| compound | symmetry | method | result |
|---|---|---|---|
| Sr3NpO6 | R-3 | r2SCAN+U | mean atoms-in-molecules (AIM) basin volume for Sr 17.9 Å3; mean atoms-in-molecules (AIM) basin volume for Np 14.2 Å3; mean atoms-in-molecules (AIM) basin volume for O 17.6 Å3 |
| Sr8AsP3Br4 | R-3m | r2SCAN+rVV10 | mean atoms-in-molecules (AIM) basin volume for Sr 20.6 Å3; mean atoms-in-molecules (AIM) basin volume for As 44.6 Å3; mean atoms-in-molecules (AIM) basin volume for P 42.5 Å3; mean atoms-in-molecules (AIM) basin volume for Br 42.3 Å3 |
| Mg3ZrPd4 | P4/mmm | r²SCAN | mean atoms-in-molecules (AIM) basin volume for Mg 5.6 Å3; mean atoms-in-molecules (AIM) basin volume for Zr 14.3 Å3; mean atoms-in-molecules (AIM) basin volume for Pd 25.0 Å3 |
| skippenite (Bi2TeSe2) | R-3m | r2SCAN+rVV10 | mean atoms-in-molecules (AIM) basin volume for Bi 25.3 Å3; mean atoms-in-molecules (AIM) basin volume for Te 36.6 Å3; mean atoms-in-molecules (AIM) basin volume for Se 33.7 Å3 |